Relaxed structures from a DFT study of these cases:
- N on O's site with added H near the interface of amorphous Al2O3 on amorphous InGa3Zn2O8
- N on O's site near the interface of amorphous Al2O3 on amorphous InGa3Zn2O8

They can include metastable forms and reference structures, such as a clean host or a free molecule. Learned potentials proposed many of the starting structures, and made any amorphous part.

A periodic cell (Al52Ga30HIn10NO157Zn20, charge +6), relaxed in r2SCAN:
271
Lattice="11 0 0 0 11 0 0 0 25.3497" pbc="T T T"
Ga 8.252 3.909 0.249
O 7.791 9.382 0.239
O 0.253 9.898 0.342
In 2.471 3.864 0.402
O 5.469 7.078 0.4
Zn 7.356 0.311 0.699
Zn 3.575 0.725 0.777
Ga 9.52 9.158 0.928
Ga 5.49 5.217 0.978
Ga 3.374 7.249 0.997
O 8.783 5.537 1.052
O 5.803 3.26 1.221
O 3.623 5.398 1.188
In 10.854 6.214 1.202
O 1.478 7.72 1.205
O 8.97 2.905 1.629
Zn 10.919 2.931 1.713
O 0.31 1.052 1.784
O 2.936 2.34 1.764
Zn 1.427 9.63 1.949
O 3.158 10.378 2.077
O 8.913 10.595 2.147
O 6.211 0.469 2.296
O 9.769 7.829 2.299
O 0.591 4.593 2.395
Ga 6.018 2.226 2.688
Zn 8.148 6.488 2.671
O 3.901 7.808 2.714
O 5.954 5.616 2.801
O 7.123 8.102 3.046
Ga 10.206 0.469 3.139
Zn 8.711 3.822 3.251
Ga 5.53 7.372 3.432
Ga 2.745 2.134 3.547
In 7.244 10.095 3.503
O 0.289 9.903 3.616
Ga 3.8 10.224 3.734
O 4.591 2.697 3.914
Zn 4.684 4.742 3.932
Ga 10.551 8.155 3.932
O 7.239 2.687 3.996
O 0.867 6.884 3.985
Ga 1.123 4.99 4.108
O 8.722 5.418 4.242
Zn 2.737 7.279 4.232
O 9.987 1.958 4.274
O 5.401 9.895 4.546
O 2.801 0.625 4.62
O 1.651 3.134 4.597
O 3.038 5.361 4.755
O 2.929 9.034 5.024
O 8.582 10.84 4.955
Ga 8.301 1.701 5.195
Zn 1.371 10.222 5.161
O 5.094 7.284 5.266
Ga 5.471 2.665 5.581
O 9.936 8.24 5.634
O 5.858 4.455 5.721
Zn 10.795 2.964 5.834
O 0.434 4.893 5.885
Ga 4.554 8.927 6.021
O 6.624 1.355 6.114
In 7.91 5.149 6.141
O 8.792 3.044 6.501
In 2.372 4.119 6.496
Zn 4.794 5.93 6.61
Zn 10.796 6.64 6.554
In 9.064 9.749 6.713
Zn 2.631 0.994 6.803
O 4.01 2.557 6.823
O 4.43 10.625 7.018
O 1.14 10.696 6.964
Ga 6.235 0.03 7.304
O 7.05 9.397 7.255
O 1.173 2.554 7.359
O 1.242 7.616 7.395
O 9.23 6.02 7.467
O 6.453 6.155 7.645
O 4.242 8.236 7.825
O 3.302 5.373 7.92
O 9.086 0.439 8.017
Ga 0.978 9.263 8.064
In 8.244 2.297 8.475
Zn 2.695 7.163 8.526
Ga 4.614 2.168 8.586
O 10.163 9.184 8.624
O 6.254 1.305 8.731
In 6.268 8.022 8.737
Ga 3.949 9.99 8.776
O 3.375 0.904 8.998
Ga 0.619 2.688 9.097
Ga 6.13 5.057 9.094
Zn 9.283 5.098 9.098
O 7.591 4.093 9.331
O 4.838 3.735 9.447
O 2.229 9.543 9.484
O 9.949 3.27 9.555
O 5.516 9.777 9.733
Ga 9.782 10.942 9.731
Ga 3.417 4.837 9.835
O 1.716 4.03 9.944
O 5.003 6.372 9.852
Ga 9.504 8.012 9.941
O 0.319 1.036 9.983
O 7.763 7.49 10.069
Zn 2.105 0.438 10.351
O 1.942 7.118 10.436
O 8.358 1.002 10.521
O 10.047 6.324 10.458
Zn 6.462 0.277 10.565
O 9.835 9.505 11.086
In 0.817 5.537 11.179
Ga 2.053 8.66 11.53
In 9.282 2.494 11.643
Ga 4.628 6.86 11.588
N 2.973 2.05 11.692
O 4.015 2.64 11.713
O 3.518 5.308 11.745
Zn 8.071 6.234 11.684
O 3.842 8.428 12.023
O 2.113 10.489 12.056
O 5.51 0.562 12.227
H 0.877 2.944 12.18
O 0.1 3.529 12.245
O 8.461 4.382 12.216
O 6.172 6.689 12.531
O 2.232 2.212 12.761
Ga 9.877 9.007 12.87
O 10.417 1.016 12.998
O 0.71 8.407 12.995
Zn 4.656 9.916 12.988
Ga 1.148 0.571 13.13
Zn 4.507 4.441 13.118
O 8.61 7.664 13.059
O 0.426 5.801 13.199
Ga 6.208 1.69 13.454
O 6.072 3.526 13.574
O 8.086 1.99 13.661
Ga 6.894 7.913 13.738
Al 7.842 3.976 13.813
Al 10.96 4.291 13.876
O 6.449 9.698 13.938
Al 0.794 7.133 14.252
O 9.727 9.897 14.496
Ga 9.395 0.812 14.635
O 9.48 4.015 14.727
O 3.462 9.132 14.665
O 7.49 5.493 14.796
O 1.847 0.683 14.866
O 4.267 5.486 14.923
O 2.225 6.656 15.106
O 5.538 1.175 15.164
O 1.095 3.977 15.179
O 5.753 7.398 15.242
Al 3.849 7.46 15.248
O 10.425 7.122 15.379
Al 6.433 10.642 15.444
Al 2.282 10.096 15.496
O 3.267 3.059 15.558
Al 2.678 4.854 15.641
Al 1.537 2.281 15.727
Al 5.902 5.56 15.659
Al 8.865 6.266 15.72
O 10.57 1.844 15.823
O 8.048 0.194 15.963
Al 9.958 8.815 15.955
O 8.293 7.991 16.08
O 0.756 9.386 16.084
Al 4.8 2.488 16.211
Al 9.686 3.337 16.444
O 5.844 3.914 16.488
O 5.722 9.574 16.611
Al 6.662 8.016 16.806
O 8.999 5.008 17.005
O 8.11 2.683 17.052
O 3.885 7.665 17.082
O 2.95 10.373 17.167
O 6.66 6.159 17.267
O 2.507 5.141 17.425
Al 7.31 4.251 17.459
Al 7.987 1.006 17.556
O 1.651 2.237 17.557
Al 4.319 9.311 17.623
O 4.38 1.756 17.756
Al 1.025 9.457 17.843
O 10.554 3.356 18.103
Al 2.791 0.958 18.201
Al 2.83 6.758 18.201
O 10.227 9.006 18.15
O 6.597 0.41 18.414
O 9.492 0.686 18.441
Al 1.237 4.248 18.386
O 1.475 7.871 18.363
Al 0.032 1.637 18.481
O 6.873 8.347 18.535
O 1.052 0.053 18.595
O 0.188 5.651 18.598
Al 9.52 4.968 18.983
Al 7.288 6.66 19.01
Al 10.77 7.326 19.049
O 9.035 6.744 19.114
O 7.614 4.578 19.157
Al 5.255 1.337 19.319
O 4.614 9.428 19.323
Al 9.526 10.174 19.406
Al 6.424 9.789 19.613
O 3.424 0.796 19.832
O 3.572 6.579 19.782
O 1.971 4.09 20.036
O 0.596 1.807 20.173
O 6.087 2.667 20.223
O 6.064 6.196 20.174
O 8.063 10.076 20.278
Al 1.081 0.067 20.532
Al 6.242 4.444 20.581
O 2.118 9.63 20.584
O 5.702 0.222 20.706
O 9.893 4.604 20.686
Al 3.011 5.316 20.848
O 0.189 7.392 20.758
Al 3.845 10.229 20.83
O 10.531 10.26 20.801
Al 5.061 7.371 21.048
O 6.304 8.667 21.235
Al 1.356 2.911 21.271
O 4.44 4.414 21.406
Al 6.697 1.545 21.614
Al 0.123 5.728 21.614
Al 1.738 8.095 21.557
O 3.686 8.344 21.823
O 1.915 6.197 21.916
Al 7.66 9.57 21.941
O 8.354 2.273 21.985
Al 8.926 4.113 22.122
O 7.26 4.761 22.061
O 1.048 0.381 22.303
O 2.715 2.356 22.287
O 0.523 3.941 22.404
Al 10.659 10.17 22.644
O 3.927 10.868 22.596
Al 4.192 3.214 22.674
O 9.145 9.025 22.746
O 7.098 0.06 22.829
O 5.163 6.617 22.809
O 5.658 2.262 22.898
O 9.839 5.902 22.852
Al 2.506 0.762 23.12
O 0.867 8.807 23.057
Al 6.603 5.763 23.371
Al 9.306 7.419 23.548
Al 4.239 8 23.49
Al 8.747 1.682 23.627
Al 5.425 10.875 23.58
O 9.319 3.548 23.938
O 7.593 7.124 23.944
O 10.052 0.512 23.959
Al 0.077 3.969 24.084
O 5.482 9.152 24.059
O 4.082 3.448 24.422
O 2.921 7.97 24.628
O 6.589 4.587 24.741
O 2.149 0.514 24.789
Al 5.739 2.595 24.8
Al 1.079 8.39 24.809
O 7.545 1.96 24.916
O 5.196 0.834 25.05
O 0.915 5.189 25.012
O 10.293 7.717 24.99
Al 6.636 8.195 25.029
O 0.612 2.62 25.102
Al 0.442 0.757 25.31

A periodic cell (Al52Ga30HIn10NO157Zn20, charge +4), relaxed in r2SCAN:
271
Lattice="11 0 0 0 11 0 0 0 25.3497" pbc="T T T"
Ga 8.247 3.932 0.248
O 7.8 9.385 0.205
O 0.243 9.894 0.321
In 2.449 3.871 0.43
O 5.457 7.076 0.363
Zn 7.425 0.33 0.728
Zn 3.562 0.722 0.783
Ga 9.516 9.15 0.923
Ga 5.477 5.221 0.979
O 8.787 5.557 1.025
Ga 3.364 7.262 0.996
O 5.791 3.263 1.212
O 3.614 5.412 1.166
In 10.862 6.212 1.215
O 1.471 7.725 1.186
O 8.966 2.914 1.602
Zn 10.911 2.902 1.744
O 0.288 1.024 1.789
O 2.926 2.33 1.76
Zn 1.404 9.638 1.953
O 3.16 10.333 2.034
O 8.909 10.601 2.114
O 6.217 0.471 2.278
O 9.767 7.83 2.284
O 0.639 4.566 2.352
Ga 6.014 2.226 2.684
Zn 8.139 6.481 2.669
O 3.902 7.805 2.704
O 5.958 5.631 2.783
O 7.116 8.115 2.987
Ga 10.183 0.448 3.175
Zn 8.745 3.797 3.267
Ga 5.532 7.39 3.438
In 7.243 10.098 3.508
Ga 2.757 2.133 3.552
O 0.286 9.889 3.615
Ga 3.79 10.195 3.704
O 4.596 2.696 3.905
O 0.871 6.865 3.897
Ga 10.551 8.132 3.93
O 7.251 2.692 3.965
Zn 4.719 4.752 3.96
Ga 1.139 4.974 4.087
O 9.981 2.014 4.227
O 8.738 5.422 4.22
Zn 2.735 7.263 4.234
O 5.395 9.847 4.505
O 2.81 0.601 4.577
O 1.646 3.122 4.587
O 3.03 5.352 4.708
O 8.661 10.856 4.887
O 2.928 9.018 5.009
Ga 8.304 1.712 5.181
Zn 1.383 10.225 5.165
O 5.099 7.266 5.263
Ga 5.468 2.656 5.586
O 9.923 8.208 5.62
O 5.867 4.449 5.702
Zn 10.796 2.969 5.845
O 0.441 4.905 5.86
O 6.617 1.304 6.033
Ga 4.552 8.916 6.02
In 7.937 5.159 6.14
O 8.789 3.047 6.483
In 2.378 4.127 6.493
Zn 4.823 5.92 6.636
Zn 10.819 6.646 6.579
In 9.099 9.761 6.703
O 4.014 2.553 6.817
Zn 2.623 1.002 6.856
O 4.44 10.618 7.001
O 1.147 10.698 6.963
O 7.07 9.395 7.212
Ga 6.248 0.027 7.29
O 1.173 2.554 7.345
O 1.277 7.639 7.371
O 9.262 6.01 7.484
O 6.491 6.139 7.647
O 4.26 8.231 7.822
O 3.321 5.377 7.91
O 9.12 0.45 8.007
Ga 0.999 9.272 8.086
In 8.269 2.309 8.478
Zn 2.705 7.16 8.535
Ga 4.639 2.182 8.585
O 10.183 9.181 8.629
O 6.28 1.313 8.697
In 6.304 8.029 8.725
Ga 3.968 9.989 8.771
O 3.395 0.915 8.983
Ga 0.652 2.675 9.104
Ga 6.173 5.067 9.127
Zn 9.316 5.092 9.115
O 7.625 4.094 9.397
O 4.867 3.743 9.457
O 2.254 9.569 9.497
O 9.979 3.263 9.556
O 5.538 9.783 9.725
Ga 9.811 10.941 9.73
Ga 3.431 4.832 9.826
O 5.029 6.39 9.848
O 1.73 4.033 9.927
Ga 9.525 8.006 9.946
O 0.354 1.031 10.01
O 7.776 7.503 10.088
Zn 2.165 0.478 10.389
O 1.909 7.159 10.429
Zn 6.501 0.271 10.548
O 8.378 0.994 10.525
O 10.041 6.314 10.503
O 9.857 9.498 11.1
In 0.844 5.539 11.174
Ga 2.049 8.68 11.528
In 9.308 2.508 11.618
Ga 4.638 6.87 11.579
N 3.005 2.047 11.711
O 3.504 5.343 11.737
Zn 8.096 6.225 11.679
O 4.044 2.678 11.775
O 3.84 8.426 12.042
O 2.139 10.492 12.089
O 5.537 0.556 12.218
H 0.917 2.964 12.209
O 8.479 4.376 12.25
O 0.118 3.535 12.253
O 6.177 6.681 12.535
O 2.211 2.223 12.776
Ga 9.881 8.999 12.872
Zn 4.654 9.934 12.941
O 10.418 1.034 13.03
O 0.717 8.428 13.041
Ga 1.161 0.601 13.124
Zn 4.489 4.406 13.067
O 8.617 7.649 13.101
O 0.438 5.806 13.209
Ga 6.2 1.698 13.446
O 6.062 3.533 13.6
O 8.073 1.998 13.714
Ga 6.884 7.917 13.72
Al 7.841 3.958 13.827
Al 10.96 4.297 13.871
O 6.434 9.694 13.943
Al 0.799 7.131 14.258
O 9.698 9.897 14.499
Ga 9.387 0.814 14.638
O 3.447 9.117 14.698
O 9.488 4.039 14.752
O 7.483 5.468 14.823
O 1.83 0.68 14.894
O 4.253 5.486 14.933
O 2.212 6.652 15.142
O 5.524 1.174 15.166
O 1.084 3.975 15.193
Al 3.844 7.447 15.25
O 5.753 7.391 15.248
O 10.427 7.113 15.389
Al 6.42 10.642 15.438
Al 2.254 10.085 15.495
O 3.254 3.058 15.576
Al 2.671 4.851 15.644
Al 1.527 2.28 15.731
Al 5.888 5.55 15.654
Al 8.871 6.249 15.707
O 10.558 1.841 15.861
Al 9.943 8.804 15.925
O 8.033 0.186 15.977
O 8.298 7.972 16.105
O 0.724 9.389 16.104
Al 4.791 2.482 16.207
Al 9.679 3.342 16.452
O 5.825 3.909 16.507
O 5.718 9.574 16.618
Al 6.655 8.009 16.802
O 8.992 5.013 17.025
O 8.102 2.688 17.063
O 3.89 7.653 17.093
O 2.927 10.361 17.177
O 6.643 6.152 17.279
O 2.501 5.134 17.438
Al 7.298 4.258 17.46
Al 7.977 1.007 17.556
O 1.641 2.242 17.57
Al 4.306 9.306 17.614
O 4.369 1.743 17.755
Al 1.01 9.453 17.856
O 10.543 3.361 18.116
Al 2.777 0.951 18.199
Al 2.823 6.754 18.2
O 10.227 9.001 18.207
O 6.591 0.412 18.423
Al 1.227 4.247 18.39
O 1.472 7.867 18.368
O 9.478 0.689 18.453
Al 0.021 1.638 18.474
O 6.865 8.346 18.535
O 1.038 0.056 18.601
O 0.18 5.654 18.609
Al 9.511 4.967 18.983
Al 7.277 6.66 19.007
O 9.023 6.738 19.135
Al 10.757 7.33 19.059
O 7.602 4.572 19.164
Al 5.242 1.335 19.316
O 4.602 9.43 19.318
Al 9.517 10.18 19.421
Al 6.413 9.789 19.608
O 3.405 0.797 19.834
O 3.562 6.58 19.787
O 1.96 4.092 20.042
O 0.582 1.812 20.172
O 6.07 2.665 20.221
O 6.052 6.195 20.171
O 8.049 10.078 20.284
Al 1.072 0.074 20.533
Al 6.233 4.443 20.577
O 2.106 9.631 20.584
O 5.683 0.221 20.703
O 9.887 4.596 20.686
O 0.182 7.392 20.766
Al 3.835 10.231 20.828
O 10.518 10.278 20.816
Al 3.001 5.316 20.851
Al 5.047 7.37 21.042
O 6.291 8.665 21.23
Al 1.345 2.909 21.274
O 4.429 4.415 21.405
Al 6.68 1.544 21.616
Al 0.114 5.725 21.616
Al 1.729 8.099 21.561
O 3.677 8.346 21.823
O 1.907 6.197 21.919
Al 7.645 9.568 21.945
O 8.338 2.275 21.981
Al 8.915 4.121 22.123
O 7.248 4.764 22.057
O 1.045 0.392 22.302
O 2.709 2.359 22.286
O 0.517 3.942 22.408
O 3.917 10.869 22.593
Al 4.18 3.223 22.682
O 9.135 9.026 22.741
Al 10.649 10.18 22.651
O 7.076 0.059 22.82
O 9.815 5.905 22.835
O 5.152 6.614 22.797
O 5.648 2.275 22.893
Al 2.502 0.767 23.125
O 0.86 8.816 23.051
Al 6.59 5.766 23.371
Al 9.296 7.42 23.546
Al 4.237 7.995 23.491
Al 8.739 1.694 23.626
Al 5.412 10.875 23.587
O 10.038 0.516 23.949
O 9.311 3.548 23.926
O 7.58 7.13 23.928
Al 0.073 3.955 24.091
O 5.478 9.152 24.051
O 4.066 3.459 24.424
O 2.912 7.974 24.614
O 6.585 4.59 24.734
O 2.135 0.511 24.787
Al 5.724 2.594 24.805
Al 1.071 8.391 24.804
O 7.531 1.952 24.906
O 5.159 0.847 25.033
O 0.904 5.189 24.996
O 10.294 7.71 24.974
Al 6.634 8.201 25.029
O 0.598 2.608 25.104
Al 0.431 0.752 25.319

A periodic cell (Al52Ga30HIn10NO157Zn20, charge +6), relaxed in r2SCAN:
271
Lattice="11 0 0 0 11 0 0 0 25.3497" pbc="T T T"
O 7.789 9.376 0.24
Ga 8.252 3.898 0.251
O 0.254 9.895 0.343
In 2.473 3.86 0.402
O 5.47 7.075 0.407
Zn 7.362 0.309 0.696
Zn 3.583 0.719 0.776
Ga 9.52 9.15 0.923
Ga 5.49 5.214 0.978
Ga 3.371 7.244 1.006
O 8.78 5.525 1.063
O 5.805 3.258 1.224
O 3.623 5.394 1.198
In 10.851 6.205 1.204
O 1.475 7.715 1.213
O 8.972 2.895 1.633
Zn 10.92 2.924 1.72
O 0.318 1.044 1.786
O 2.946 2.335 1.763
Zn 1.427 9.629 1.948
O 3.156 10.375 2.078
O 8.907 10.59 2.137
O 6.197 0.459 2.287
O 9.764 7.819 2.296
O 0.591 4.585 2.4
Ga 6.01 2.215 2.686
Zn 8.145 6.481 2.678
O 3.897 7.805 2.724
O 5.948 5.608 2.807
Ga 10.202 0.455 3.128
O 7.118 8.09 3.064
Zn 8.698 3.82 3.248
Ga 5.523 7.359 3.443
Ga 2.742 2.12 3.54
In 7.224 10.086 3.49
O 0.283 9.89 3.612
Ga 3.793 10.206 3.734
O 4.587 2.678 3.922
Zn 4.68 4.721 3.928
Ga 10.556 8.137 3.921
O 7.237 2.667 3.989
O 0.869 6.864 3.992
Ga 1.125 4.973 4.114
O 8.716 5.407 4.249
Zn 2.738 7.263 4.244
O 9.992 1.932 4.272
O 2.794 0.615 4.62
O 1.657 3.122 4.594
O 5.388 9.896 4.563
O 3.045 5.346 4.776
O 8.568 10.822 4.934
O 2.912 9.027 5.023
Ga 8.301 1.683 5.182
Zn 1.354 10.22 5.158
O 5.072 7.282 5.275
Ga 5.47 2.651 5.589
O 9.941 8.214 5.623
O 5.856 4.438 5.711
Zn 10.796 2.94 5.823
O 0.442 4.867 5.896
Ga 4.525 8.92 6.033
O 6.625 1.343 6.118
In 7.907 5.13 6.151
O 8.794 3.026 6.479
In 2.377 4.096 6.506
Zn 10.793 6.615 6.547
Zn 4.793 5.907 6.598
In 9.02 9.703 6.672
Zn 2.655 0.972 6.772
O 4.023 2.541 6.854
O 4.393 10.622 7.039
O 1.172 10.671 6.973
O 7.006 9.377 7.224
Ga 6.204 0.014 7.293
O 1.184 2.505 7.333
O 1.262 7.57 7.38
O 9.226 6.018 7.468
O 6.442 6.132 7.637
O 4.19 8.233 7.837
O 9.093 0.404 7.953
O 3.336 5.318 7.957
Ga 0.999 9.219 8.035
In 8.233 2.255 8.441
Zn 2.685 7.097 8.55
Ga 4.605 2.138 8.625
O 10.174 9.147 8.563
O 6.246 1.272 8.73
In 6.237 8.006 8.717
Ga 3.912 9.977 8.806
O 3.352 0.889 9.052
Ga 0.614 2.657 9.059
Ga 6.105 5.024 9.091
Zn 9.27 5.054 9.082
O 7.575 4.06 9.242
O 9.93 3.211 9.469
O 4.848 3.676 9.544
O 2.172 9.543 9.526
Ga 9.779 10.841 9.637
O 5.491 9.757 9.731
O 1.702 3.968 9.909
Ga 3.398 4.75 9.861
O 5.105 6.405 9.869
Ga 9.586 7.957 9.899
O 0.257 1.035 10.037
O 7.805 7.616 10.005
Zn 2.075 0.467 10.393
O 10.053 6.27 10.425
O 1.916 7.065 10.42
O 8.371 0.88 10.482
Zn 6.448 0.245 10.557
O 9.95 9.454 11.034
In 0.796 5.436 11.166
Ga 2.015 8.664 11.467
O 3.301 2.207 11.574
In 9.581 2.153 11.559
Zn 7.819 6.525 11.621
Ga 4.574 6.878 11.572
O 3.562 5.292 11.696
H 9.217 4.617 12.015
O 3.79 8.456 11.975
O 2.188 10.547 12.084
O 5.48 0.621 12.185
O 10.701 3.715 12.197
O 8.248 4.679 12.15
N 3.005 2.787 12.588
O 6.091 6.855 12.565
Ga 9.9 9.041 12.844
O 0.716 8.38 12.948
Zn 4.591 9.962 12.94
O 10.442 0.826 12.987
O 8.561 7.766 13.04
O 1.859 2.481 13.11
Ga 1.215 0.607 13.161
Zn 4.373 4.394 13.208
O 0.799 5.682 13.218
Ga 6.233 1.725 13.4
O 6.054 3.555 13.462
O 8.14 2.079 13.579
Al 7.811 4.022 13.766
Al 0.059 4.234 13.847
Ga 6.869 8.017 13.789
O 6.391 9.787 13.934
Al 0.873 7.104 14.202
O 9.704 9.889 14.491
Ga 9.384 0.814 14.627
O 9.492 4.245 14.678
O 3.45 9.138 14.667
O 7.422 5.486 14.789
O 1.868 0.671 14.907
O 4.242 5.523 14.943
O 5.537 1.246 15.127
O 2.22 6.721 15.223
O 10.437 7.103 15.235
O 1.023 4.044 15.348
O 5.755 7.436 15.27
Al 3.857 7.49 15.284
Al 6.398 10.707 15.448
O 3.254 3.118 15.545
Al 2.271 10.077 15.528
Al 8.918 6.173 15.585
O 10.557 1.931 15.676
Al 1.546 2.313 15.709
Al 2.641 4.914 15.705
Al 5.879 5.593 15.686
O 8.03 0.252 15.927
Al 9.969 8.757 15.87
O 8.326 7.933 16.045
O 0.729 9.379 16.108
Al 4.786 2.524 16.205
Al 9.737 3.42 16.4
O 5.84 3.934 16.488
O 5.748 9.602 16.618
Al 6.706 8.03 16.806
O 8.154 2.728 16.998
O 9.011 5.05 17.001
O 3.915 7.68 17.115
O 2.96 10.361 17.178
O 6.642 6.175 17.289
Al 7.328 4.281 17.436
Al 8.007 1.058 17.533
O 1.645 2.183 17.522
O 2.528 5.165 17.49
Al 4.346 9.326 17.633
O 4.378 1.76 17.735
Al 0.994 9.447 17.871
O 10.585 3.368 18.081
Al 2.795 0.943 18.189
Al 2.851 6.792 18.238
O 10.229 9 18.229
O 6.622 0.458 18.4
O 9.513 0.706 18.411
Al 1.217 4.303 18.409
O 1.482 7.879 18.396
Al 0.059 1.653 18.488
O 6.902 8.377 18.531
O 1.055 0.045 18.618
O 0.16 5.684 18.605
Al 9.503 4.992 18.998
Al 7.283 6.683 19.013
O 7.62 4.571 19.147
Al 10.75 7.351 19.09
O 9.019 6.754 19.176
Al 5.262 1.356 19.305
O 4.633 9.439 19.333
Al 9.531 10.207 19.416
Al 6.438 9.808 19.618
O 3.439 0.806 19.82
O 3.587 6.607 19.82
O 1.96 4.121 20.052
O 0.611 1.82 20.176
O 6.085 2.68 20.224
O 6.072 6.206 20.18
O 8.067 10.116 20.288
Al 1.084 0.076 20.543
Al 6.251 4.454 20.574
O 2.128 9.645 20.606
O 5.712 0.237 20.697
O 9.905 4.598 20.691
O 0.198 7.396 20.79
Al 3.854 10.248 20.83
O 10.527 10.287 20.82
Al 3.019 5.331 20.869
Al 5.065 7.382 21.055
O 6.318 8.676 21.235
Al 1.362 2.923 21.279
O 4.446 4.423 21.411
Al 6.699 1.555 21.609
Al 0.135 5.729 21.63
Al 1.751 8.106 21.575
O 3.695 8.356 21.84
O 1.926 6.205 21.944
Al 7.671 9.581 21.944
O 8.358 2.275 21.985
Al 8.932 4.114 22.124
O 7.266 4.762 22.059
O 1.051 0.397 22.314
O 2.724 2.363 22.287
O 0.531 3.946 22.417
O 3.939 10.884 22.595
Al 4.2 3.22 22.674
Al 10.664 10.179 22.654
O 7.103 0.067 22.834
O 5.169 6.62 22.816
O 9.15 9.027 22.752
O 5.667 2.272 22.899
O 9.84 5.897 22.859
Al 2.515 0.77 23.124
O 0.874 8.82 23.07
Al 6.607 5.76 23.37
Al 9.307 7.418 23.547
Al 4.241 7.998 23.501
Al 8.744 1.679 23.625
Al 5.431 10.874 23.583
O 9.32 3.544 23.942
O 7.596 7.12 23.948
O 10.051 0.512 23.967
Al 0.076 3.966 24.092
O 5.483 9.153 24.067
O 4.084 3.45 24.424
O 2.922 7.967 24.639
O 6.59 4.585 24.743
O 2.155 0.514 24.792
Al 5.742 2.598 24.799
Al 1.08 8.388 24.815
O 7.548 1.961 24.92
O 5.2 0.837 25.049
O 0.915 5.186 25.019
O 10.293 7.713 24.991
Al 6.636 8.19 25.03
O 0.615 2.618 25.109
Al 0.446 0.755 25.311
